Simulation summary

Within PBE, the (100) surface plane of VWSi4 [C2/m] (thickness t = 7.9 Å) is found to have a mean nearest-neighbour (NN) spacing of 2.516 Å, a distance between the top and bottom atomic planes of the slab of 6.285 Å and a separation of the closest pair of atoms of 2.494 Å.